crystal  system  functional  remark  stable charge across the gap of Si [e]
Si dangling bond (backed by two N and one O) with P in place of the Si near the interface of Si4O5N2 on Si(001)  4.1 angstroms inside the Si$_{4}$O$_{5}$N$_{2}$ (amorphous) from interface 1  HISS  one site in one model; shallow levels aren't counted; includes a wider rearrangement of the stack  0.00